Compound & Symmetry & Case & Theory & Remark & Result \\
\hline
Eu2ZnIn3 & Cm & - & DFT (PBEsol) & - & density ρ 7.804 g/cc; mean NN distance 2.934 Å; unit cell dimension a 11.19 Å; b-axis length 4.845 Å; lattice parameter c 7.640 Å; angle between the a and c axes of the conventional cell 132.9 degrees \\
trigonal indium aluminum nitride (InAlN₂) & P3m1, no. 156 & neutral aluminum-on-indium antisite defect (AlIn), 36-atom cell, from the pure elements & PET-OMat-S (machine-learned potential) & - & formation enthalpy -3.24 eV \\
cubic strontium uranium nickel oxide (Sr₂UNiO₆) & Fm3̄m, no. 225 & - & TM & - & formation energy per atom -2.74 eV per atom \\
SnSiGe2 & P3m1 & Ga substituting for Si (next to 1 Ge and 3 Si), 1 in 8 & DFT (PBEsol) & doubtful & electronic DOS in a window of about ±0.4 eV centered on the Fermi energy 0.148 states/eV per atom \\